Computed values

- Hf₂Fe₅GaB₂ (No. 55): r2SCAN nearest-neighbour Fe–B distance 2.15 Å, nearest-neighbour Fe–Ga distance 2.52 Å, nearest-neighbour Hf–B distance 2.53 Å